Calculated properties

Formula, Case, Functional, Remark, Result
aqueous cleavage of the Si-O bond of Si(OSi(OH)3)2(OH)-OSi(OH)3 (a cluster model of SiO2) by water, "3 additional explicit water molecules, pure water, associative mechanism", LC-ωPBE-D3(BJ)/SMD//B3LYP-D4, this method missed its lab check, Δ‡G at 25 °C (greatest increase from the reactants or any preceding local minimum) 81.4 kJ mol⁻¹; log10(k_Eyring/s⁻¹) per bond at 25 °C in pure water -1.5
aqueous cleavage of the Si-O bond of SiF2-O in the ring SiF2O(SiH2O)4 (a cluster model of SiO2) by acid hydrolysis with H3O⁺, "3 additional explicit H₂O, etchant at 1 mol L⁻¹, alternative pathway (associative) rather than the lowest found", PBE0-D3(BJ)/SMD//B3LYP-D4, "this method missed its lab check; probably too high, as the hydronium must stay beside the bond", Δ‡G at 25 °C (greatest increase from the reactants or any preceding local minimum) 76.6 kJ mol⁻¹
aqueous cleavage of the Si-O bond of Si(OSi(OH)3)(OH)2-OSi(OH)3 (a cluster model of SiO2) by H3PO4, "3 additional explicit H₂O, etchant at 1 mol L⁻¹, alternative pathway (associative) rather than the lowest found", LC-ωPBE-D3(BJ)/SMD//B3LYP-D4, this method missed its lab check, Δ‡G at 25 °C (greatest increase from the reactants or any preceding local minimum) 60.7 kJ mol⁻¹
W–O bond cleavage in WO2(OH)-OWO2OH (WO3 cluster model) by HF2⁻ and NH4⁺ in aqueous solution, "1 M pre-complexed etchant, +3 explicit H2O, new metal-ligand bond forms first", PBE0-D3(BJ)/SMD//B3LYP-D4, "this method missed its lab check; the metal has fewer neighbors than in many solids, so may react far more easily than its film; the metal may hold too few waters; ωB97M-V's barriers on metals are below measured ones; forms with a further bridge, which can be much lower, were left out", Δ‡G at 25 °C (greatest increase from the reactants or any preceding local minimum) 47.3 kJ mol⁻¹; log10 of the Eyring rate constant per bond (s⁻¹) at 25 °C and 1 M preassociated etchant 4.5
aqueous cleavage of the Si-O bond of Si(OH)2-O in the ring Si(OH)2O(Si(OH)2O)2 (a cluster model of strained SiO2) by water (helped by H3PO4), "1 M etchant, 3 more waters treated explicitly, associative channel", ωB97M-V/SMD//B3LYP-D4, this method missed its lab check, "Δ‡G at 25 °C (greatest increase from the reactants or any preceding local minimum) 72.2 kJ mol⁻¹; log10 k (Eyring, per bond, k in s⁻¹, 25 °C, 1 M etchant) 0.1; log_10 of the second-order transition-state theory rate constant per bond in M⁻¹ s⁻¹ (25 °C, dilute limit) 0.1"
peracetic acid oxidation of the Ge-H bond of the germanium model cluster GeH2(GeH3)-H in water, "oxidation by a one-step mechanism, 1 mol dm⁻³ etchant, 3 explicit water molecules added", r2SCAN-D4/SMD//B3LYP-D4, "this method missed its lab check; B3LYP-D4 and ωB97M-V disagree, so the saddle may be misplaced; ωB97M-V's barriers for Ge and SiGe are far above those from measured etch rates", "Δ‡G at 25 °C (greatest increase from the reactants or any preceding local minimum) 68.3 kJ mol⁻¹; log10 k (Eyring, per bond, k in s⁻¹, 25 °C, 1 M etchant) 0.8"
combined attack of HF and H3O⁺ on a Si(OSiH3)2(OCH3)-OSiH3 cluster representing SiO2 with Si–O bond rupture in aqueous medium, "associative mechanism, not the lowest pathway located, 3 additional explicit waters, preformed etchant complex at 1 mol/L", ωB97M-V/SMD//B3LYP-D4, this method missed its lab check, Δ‡G at 25 °C (greatest increase from the reactants or any preceding local minimum) 61.8 kJ mol⁻¹
"Si nitride Si-N scission by HF (Si(NHSiH3)2(NH2)-NHSiH3 cluster, aqueous phase)", "3 additional explicit H₂O, etchant at 1 mol L⁻¹, alternative pathway (associative) rather than the lowest found", ωB97M-V/SMD//B3LYP-D4, this method missed its lab check; ωB97M-V's Si-N barriers are far below those from measured etch rates, Δ‡G at 25 °C (greatest increase from the reactants or any preceding local minimum) 73.1 kJ mol⁻¹
Si-H bond cleavage in Si(GeH3)(OH)2-H (SiGe cluster model) by aqueous HF2⁻, "1 M etchant, 3 more waters treated explicitly, associative channel", ωB97M-V/C-PCM//B3LYP-D4, this method missed its lab check, "Δ‡G at 25 °C (greatest increase from the reactants or any preceding local minimum) 54.0 kJ mol⁻¹; log10 k (Eyring, per bond, k in s⁻¹, 25 °C, 1 M etchant) 3.3"
aqueous oxidation of the Si-Si bond of SiH(GeH3)(SiH3)-SiH3 (a cluster model of SiGe) by HO2⁻, "alternative path (not the lowest found) via multi-step oxidation, 3 extra explicit waters, 1 M etchant", ωB97M-V/SMD//B3LYP-D4, this method missed its lab check, Δ‡G at 25 °C (greatest increase from the reactants or any preceding local minimum) 60.9 kJ mol⁻¹
Si–Si bond breaking by HCl attack on Si(SiH3)2(OH)-SiH3 in water (cluster model for Si), "3 extra explicit H2O, [preassociated etchant] = 1 M, direct route, no adduct", r2SCAN-D4/SMD//B3LYP-D4, this method missed its lab check, Δ‡G at 25 °C (greatest increase from the reactants or any preceding local minimum) 128.2 kJ mol⁻¹; log10 of the Eyring rate constant per bond (s⁻¹) at 25 °C and 1 M preassociated etchant -9.7
cleavage of the Si–C bond in SiF3-CH2SiH3 (model cluster for SiC or SiCO) by aqueous F⁻, "1 M etchant, 3 more waters treated explicitly, associative channel", r2SCAN-D4/SMD//B3LYP-D4, this method missed its lab check, "Δ‡G at 25 °C (greatest increase from the reactants or any preceding local minimum) 107.2 kJ mol⁻¹; log10 k (Eyring, per bond, k in s⁻¹, 25 °C, 1 M etchant) -6.0"
Si–O bond cleavage in Si(OH)F2-OSiH3 (a cluster model of SiO2) by H2PO4⁻ in aqueous solution, "3 additional explicit H₂O, etchant at 1 mol L⁻¹, alternative pathway (associative) rather than the lowest found", ωB97M-V/SMD//B3LYP-D4, this method missed its lab check, Δ‡G at 25 °C (greatest increase from the reactants or any preceding local minimum) 41.0 kJ mol⁻¹
"aqueous reaction Si(OH)3-NHSiH3 + F⁻ (Si–N cleavage, SiN_x cluster model)", "1 M etchant, 3 more waters treated explicitly, associative channel", LC-ωPBE-D3(BJ)/SMD//B3LYP-D4, this method missed its lab check; ωB97M-V's Si-N barriers are far below those from measured etch rates, "Δ‡G at 25 °C (greatest increase from the reactants or any preceding local minimum) 68.7 kJ mol⁻¹; log10 k (Eyring, per bond, k in s⁻¹, 25 °C, 1 M etchant) 0.8"
aqueous cleavage of the Si-O bond of Si(OSi(OH)3)(OH)2-OSi(OH)3 (a cluster model of SiO2) by HF2⁻, "3 additional explicit H₂O, etchant at 1 mol L⁻¹, alternative pathway (associative) rather than the lowest found", PBE0-D3(BJ)/SMD//B3LYP-D4, this method missed its lab check, Δ‡G at 25 °C (greatest increase from the reactants or any preceding local minimum) 49.9 kJ mol⁻¹
aqueous Si–Ge oxidation reaction between H2O2 and the Si(GeH3)2(OH)–GeH3 molecular cluster model of SiGe, "stepwise oxidative pathway, 1 M etchant, 3 added explicit waters", ωB97M-V/C-PCM//B3LYP-D4, this method missed its lab check; ωB97M-V's barriers for Ge and SiGe are far above those from measured etch rates, "Δ‡G at 25 °C (greatest increase from the reactants or any preceding local minimum) 89.5 kJ mol⁻¹; log10 k (Eyring, per bond, k in s⁻¹, 25 °C, 1 M etchant) -2.9"
aqueous Si–N bond cleavage in Si(NHSiH3)2(OH)-NHSiH3 (Si3N4 cluster model) by H2O with the assistance of NH3, "3 additional explicit H₂O, etchant at 1 mol L⁻¹, alternative pathway (associative) rather than the lowest found", r2SCAN-D4/SMD//B3LYP-D4, this method missed its lab check; ωB97M-V's Si-N barriers are far below those from measured etch rates, Δ‡G at 25 °C (greatest increase from the reactants or any preceding local minimum) 57.0 kJ mol⁻¹
aqueous oxidation of the Si-H bond of Si(SiH3)(CH3)(OH)-H (a cluster model of silicon with carbon) by HO2⁻, "stepwise oxidative pathway, 1 M etchant, 3 added explicit waters", ωB97M-V/C-PCM//B3LYP-D4, this method missed its lab check, "Δ‡G at 25 °C (greatest increase from the reactants or any preceding local minimum) 60.9 kJ mol⁻¹; log10 k (Eyring, per bond, k in s⁻¹, 25 °C, 1 M etchant) 2.1"
the aqueous cleavage of the Si-Si bond of SiH3-SiH3 (a cluster model of silicon) by HF2⁻, "3 further explicit waters, etchant at 1 mol/L, associative path", LC-ωPBE-D3(BJ)/SMD//B3LYP-D4, this method missed its lab check, "Δ‡G at 25 °C (greatest increase from the reactants or any preceding local minimum) 113.1 kJ mol⁻¹; log10 k (Eyring, per bond, k in s⁻¹, 25 °C, 1 M etchant) -7.0"
Si–Ge bond cleavage in Si(GeH3)(OH)2-GeH3 (a cluster model of SiGe) by HF2⁻ in aqueous solution, "no further explicit waters, etchant at 1 mol/L, associative path", ωB97M-V/C-PCM//B3LYP-D4, "this method missed its lab check; with so few waters the separated reactants lie too high, so the etchant seems too reactive; ωB97M-V's barriers for Ge and SiGe are far above those from measured etch rates", "Δ‡G at 25 °C (greatest increase from the reactants or any preceding local minimum) 36.8 kJ mol⁻¹; log10 k (Eyring, per bond, k in s⁻¹, 25 °C, 1 M etchant) 6.3"
B–O cleavage of [B(OH)3-OSiH3]⁻(aq) by HF2⁻(aq) (borosilicate glass cluster model), "explicit solvation by 3 extra waters, 1 molar etchant, dissociative channel", PBE0-D3(BJ)/SMD//B3LYP-D4, this method missed its lab check; continuum solvation is poor at so high a charge, "Δ‡G at 25 °C (greatest increase from the reactants or any preceding local minimum) 41.2 kJ mol⁻¹; log10 k (Eyring, per bond, k in s⁻¹, 25 °C, 1 M etchant) 5.6"
cleavage of the Si–F bond in SiF3-F by aqueous NH3, "1 M etchant, 3 more waters treated explicitly, associative channel", ωB97M-V/SMD//B3LYP-D4, this method missed its lab check, "Δ‡G at 25 °C (greatest increase from the reactants or any preceding local minimum) 75.8 kJ mol⁻¹; log10 k (Eyring, per bond, k in s⁻¹, 25 °C, 1 M etchant) -0.5"
Si–N bond cleavage by aqueous OH⁻ in the silicon nitride cluster model Si(NH2)2F-NHSiH3, "1 M etchant, 2 more waters treated explicitly, associative channel", DLPNO-CCSD(T)/CBS//B3LYP-D4 plus ωB97M-V/SMD solvation, this method missed its lab check; ωB97M-V's Si-N barriers are far below those from measured etch rates, "Δ‡G at 25 °C (greatest increase from the reactants or any preceding local minimum) 53.4 kJ mol⁻¹; log10 k (Eyring, per bond, k in s⁻¹, 25 °C, 1 M etchant) 3.4"
the aqueous cleavage of the Si-O bond of Si(OH)3-OH by HF, "no further explicit waters, etchant at 1 mol/L, associative path", LC-ωPBE-D3(BJ)/SMD//B3LYP-D4, this method missed its lab check, "Δ‡G at 25 °C (greatest increase from the reactants or any preceding local minimum) 96.1 kJ mol⁻¹; log10 k (Eyring, per bond, k in s⁻¹, 25 °C, 1 M etchant) -4.0"